DFT results

transition-state theory on rev-vdW-DF2//r2SCAN+rVV10 run on clean molybdenum (110) surface, dimethylbis(methylcyclopentadienyl)hafnium adsorbed, cell footprint 1.12 nm², gas pressure set to 10 Pa (remark: this method missed its lab check on desorption; the adsorbed molecule has a nearly broken bond) finished: log10 θ_eq of the intact molecule at 250 °C, neglecting reactions = 0.0
transition-state theory on rev-vdW-DF2//r2SCAN+rVV10 run on Si(100)(2×1) saturated with one OH/H pair per dimer (all OH on one side of the row), reaction O-[C3H9Si]* + MoCl5 → O-MoCl4* + [C3H9Si]Cl at a full inhibitor layer of (dimethylamino)trimethylsilane (bound by SiMe3(NMe2) + H* → SiC3H9* + C2H7N; 3.4 per nm²), less one molecule per cell,, cell footprint 1.18 nm², gas pressure set to 10 Pa (remark: not checked against measurements; an electron may have moved between the precursor and the surface; an unconfirmed saddle; its electronic state is in doubt; with estimated vibrations) finished: log10(r_net / s⁻¹) per site at 250 °C, competing reactions neglected = -11.4, log10(r_net / s⁻¹) per site at 400 °C, competing reactions neglected = -9.1, log10(r_net / s⁻¹) per site at 550 °C, competing reactions neglected = -7.7
transition-state theory on rev-vdW-DF2//r2SCAN+rVV10 run on TiN(100) (clean surface), reaction [C6H6N]* + ZrCp(NMe2)3 → NMe2* + [C6H6N]Zr(C5H5)(NMe2)2* (ZrCp(NMe2)3 = (cyclopentadienyl)tris(dimethylamido)zirconium) at a full inhibitor layer of aniline (bound by aniline → C6H6N* + ½ H2; 4.5 per nm²), less one molecule per cell,, cell footprint 1.78 nm², gas pressure set to 10 Pa (remark: not checked against measurements; with estimated vibrations) finished: log10[k(250 °C)/s⁻¹] for the adsorbed precursor state reacting = -14.8
optB88-vdW//r2SCAN+rVV10 run on bare Ru(0001), reaction Ru(tmm)(CO)3 → C7H5O3Ru* + H* (by C-H scission; Ru(tmm)(CO)3 = tricarbonyl(trimethylenemethane)ruthenium) at a full inhibitor layer of CF3C2H4SH (bound by CF3C2H4SH → C3H4SF3* + ½ H2; 5.7 per nm²), 1.57 nm² cell (remark: not checked against measurements; a surface atom is drawn up, over an unknown barrier; from a constrained structure, not a true saddle) finished: E_TS − E(separated reactants) = 7.00 eV, transition-state energy relative to the adsorbed state = 7.39 eV, shift of the transition-state energy by the inhibitor, inhibited less uninhibited surface, each at its best site = 9.72 eV
HSE06-D3(BJ)//r2SCAN+rVV10 run on amorphous SiO₂ surface with an OH density of 4.1 nm⁻², reaction [C2H3O2]* + RuCpEt(CO)2 → [C2H3O2]Ru(C5H5)Et(CO)* + CO (RuCpEt(CO)2 = dicarbonyl(cyclopentadienyl)(ethyl)ruthenium) at a full inhibitor layer of acetic acid (bound by AcOH + OH* → C2H3O2* + H2O; 3.4 per nm²), less one molecule per cell,, cell footprint 1.45 nm² (remark: not checked against measurements; one patch of a glass that a learned potential made; the slab has a lower form) finished: reaction energy before product desorption, relative to the separated reactants = 1.05 eV, reaction energy from the separated reactants to the separated products = 1.28 eV
r2SCAN+rVV10 run on clean tungsten (110) surface, tricarbonyl(cycloheptatriene)molybdenum adsorbed on a full inhibitor layer of pyridine (bound by pyridine → C5H4N* + ½ H2; 4.7 per nm²), less one molecule per cell,, cell footprint 1.48 nm² (remark: not checked against measurements) finished: ΔE_ads for the molecularly adsorbed state (negative = stable) = -1.15 eV
transition-state theory on optB88-vdW//r2SCAN+rVV10 run on amorphous HfO₂ surface with an OH density of 6.7 nm⁻², reaction Hf(NMe2)4 → HfC8H24N4(H)* (in which the surface's O-H bond parts, with what it took from the surface in brackets; Hf(NMe2)4 = tetrakis(dimethylamido)hafnium) at a full inhibitor layer of octylphosphonic acid (bound by OctPO3H2 + OH* → PC8H17O3* + H* + H2O; 5.0 per nm²), less one molecule per cell,, cell footprint 1.19 nm², gas pressure set to 10 Pa (remark: not checked against measurements; from a constrained structure, not a true saddle; one patch of a glass that a learned potential made; the reference layer relaxed to a lower form; with estimated vibrations) finished: k_B T² d ln k/dT for the reaction from the adsorbed state at 250 °C = 3.78 eV, log10[k(250 °C)/s⁻¹] for the adsorbed precursor state reacting = -26.5, log10 of the reaction probability per surface collision at 250 °C = -36.5
transition-state theory on optB88-vdW//r2SCAN+rVV10 run on clean copper (111) surface, reaction [C6H5N]H* + Ta(NMe2)5 → [C6H5N]Ta(NMe2)4* + HNMe2 (Ta(NMe2)5 = pentakis(dimethylamido)tantalum) at a full inhibitor layer of aniline (bound by aniline → C6H6N* + ½ H2; 5.4 per nm²), cell footprint 1.48 nm², gas pressure set to 10 Pa (remark: not checked against measurements; a lower path may exist; an inhibitor lifts off the surface, over an unknown barrier; from a constrained structure, not a true saddle; includes a rearrangement of the surface; its electronic state is in doubt; the final products' energy is unknown; with estimated vibrations) finished: log10(r_net / s⁻¹) per site at 150 °C, competing reactions neglected = -93.6, log10(r_net / s⁻¹) per site at 250 °C, competing reactions neglected = -76.1, log10(r_net / s⁻¹) per site at 350 °C, competing reactions neglected = -64.1
transition-state theory on rev-vdW-DF2//r2SCAN+rVV10 run on amorphous MoO₃ with 4.1 OH/nm² (model of the native oxide on Mo), reaction Ru(EtCp)2 → C14H17Ru* + H* (by C-H scission; Ru(EtCp)2 = bis(ethylcyclopentadienyl)ruthenium) at a full inhibitor layer of butylphosphonic acid (bound by BuPO3H2 + OH* → PC4H10O3* + H2O; 3.4 per nm²), cell footprint 1.46 nm², gas pressure set to 10 Pa (remark: not checked against measurements; a structure isn't fully relaxed; from a constrained structure, not a true saddle; one patch of a glass that a learned potential made; the product can fall back, so it assumes a further step that takes 1 s; with estimated vibrations) finished: log10(r_net / s⁻¹) per site at 350 °C, competing reactions neglected = -17.6
transition-state theory on r2SCAN+rVV10 run on disordered RuO2 layer on Ru(0001), with 3.8 OH per nm² (a model of ruthenium's native oxide), reaction C4H12NOSi* + H2 → C4H13NOSi + H* at a full inhibitor layer of bis(dimethylamino)dimethylsilane (bound by SiMe2(NMe2)2 + H* → SiC4H12N* + C2H7N; 1.9 per nm²), 1.57 nm² cell, gas at 10 Pa (remark: this method missed its lab check on layers' densities and losses; one patch of a glass that a learned potential made; the reference surface relaxed to a lower form; the surface rearranged as it relaxed) finished: k_B T² d ln k/dT for the reaction from the adsorbed state at 250 °C = 0.28 eV, base-10 logarithm of the Arrhenius A factor for reaction from the adsorbed precursor state in s⁻¹ at 250 °C = 11.6, log10[k(250 °C)/s⁻¹] for the adsorbed precursor state reacting = 9.0, lg(k_rev/s⁻¹), T = 250 °C = 6.1, Arrhenius-form activation energy for release of the gaseous product from the surface at 250 °C = 1.49 eV, log10(ν_des / s⁻¹) of the gaseous product at 250 °C = 19.2
HSE06-D3(BJ)//r2SCAN+rVV10 run on wurtzite CoO(0001) with 5.7 bridging OH per nm² (a model of cobalt's native oxide), reaction MoO2Cl2 → MoO2Cl* + Cl* at a full inhibitor layer of butylphosphonic acid (bound by BuPO3H2 → PC4H10O3* + H*; 2.8 per nm²), 1.40 nm² cell (remark: not checked against measurements) finished: E_TS − E(separated reactants) = 0.01 eV, transition-state energy relative to the adsorbed state = 1.29 eV, shift of the transition-state energy by the inhibitor, inhibited less uninhibited surface, each at its best site = 2.58 eV, reaction energy before product desorption, relative to the separated reactants = -0.92 eV
transition-state theory on optB88-vdW//r2SCAN+rVV10 run on bare NiSi(010), in the setting Pnma, whose b is the shortest axis, reaction [C6H5N]H* + Ru(EtCp)2 → [C6H5N]Ru(EtCp)* + EtCpH (Ru(EtCp)2 = bis(ethylcyclopentadienyl)ruthenium) at a full inhibitor layer of aniline (bound by aniline → C6H6N* + H*; 2.7 per nm²), less one molecule per cell,, 1.13 nm² cell, gas at 10 Pa (remark: not checked against measurements; crowded by its periodic images; from a constrained structure, not a true saddle; the final products' energy is unknown; the slab has a lower form; with estimated vibrations) finished: log10(r_net / s⁻¹) per site at 150 °C, competing reactions neglected = -34.0, log10(r_net / s⁻¹) per site at 250 °C, competing reactions neglected = -25.9, log10(r_net / s⁻¹) per site at 350 °C, competing reactions neglected = -21.9